Formula, Space group, Case, Functional, Remark, Result
Na2LiAg3C6, R32, -, r2SCAN+D4, doubtful: it includes the strain energy of another functional's geometry, heat of formation 0.4 eV atom⁻¹
TaVCSi, P-3m1, -, rVV10, -, electronic DOS in a window of about ±0.2 eV centered on the Fermi energy 0.467 states/eV per atom
CuAu2AgIn, P3m1, -, HSE06 hybrid DFT, without LO-TO splitting, highest phonon wavenumber at q = 0 (without LO–TO splitting) 180 cm-1
Sc4Ag4Al3Ga, Imm2, -, MACE-MPA-0 (machine-learned potential), -, V/N 19 Å³ per atom
CsRb3AuICl2, Pm, -, r2SCAN meta-GGA, -, V/N 43 Å³ per atom
Al2CO, R-3m, "biaxial ε∥ = +3%, (11-20) plane", M06, -, calculated band-gap energy 2.3 eV
ZrGe5N8, R-3m, -, r2SCAN meta-GGA, -, hole effective mass (harmonic mean over directions) 0.450 m_0
PtAl3, Pm-3m, -, DFT (PBEsol), -, electronic DOS in a window of about ±0.2 eV centered on the Fermi energy 0.437 states/eV per atom; avg. Fermi velocity vF 6.767 10⁵ m/s; ħω_p (directional average) 7.302 eV; mean ρ0 × λ over crystal directions 7.993 10⁻¹⁶ Ω m²
Cu2ZnGeTe4, I-42m, -1.5% uniaxial strain along [100], r2SCAN meta-GGA, -, V/N 27 Å³ per atom
CaIrNiP2, I-4m2, -, HSE06 hybrid DFT, without LO-TO splitting, highest phonon wavenumber at q = 0 (without LO–TO splitting) 345 cm-1
SiSn, P63mc, -, GW (G₀W₀@PBE), -, calculated lowest direct bandgap 0.592 eV
KAg2Sb, Fm-3m, -, AM05, -, V/N 23 Å³ per atom